DFT results

formula  case  method  remark  NQCC C_Q for ¹⁷O [MHz]
low-density amorphous InGaZnO4 (5.24 g/cm³)  O atom (bonded to 4 In; 2.99 Å from the defect) at an O vacancy holding two H (charge 0; as two H on metals; the missing O was bonded to 2 In and 1 Ga; nearest metals Ga at 1.8 Å, In at 2.3 Å, In at 2.4 Å, Ga at 3.2 Å and Ga at 3.4 Å)  LAK on r2SCAN geometries  such values missed their lab check; a learned potential made the glass  3.02